DFT results

- (001)-oriented TiO₂/GeO₂ superlattice in the rutile structure, 1/3 cation-layer stacking, stress-free: DFT (PBEsol) (remark: not checked against measurements) energy with respect to 0.25 rutile TiO₂ + 0.75 rutile GeO₂ 72.7 meV per formula unit
- (110)-oriented TiO₂/GeO₂ superlattice in the rutile structure, 1/3 cation-layer stacking, stress-free: r²SCAN+rVV10 (remark: not checked against measurements) energy with respect to 0.25 rutile TiO₂ + 0.75 rutile GeO₂ 28.3 meV per formula unit